{"compound": "In4P3Sb", "space_group": "R3m", "system": "(11-20) surface, 6.4 Å film", "method": "DFT-PBEsol", "calculated band gap [eV]": 0.4}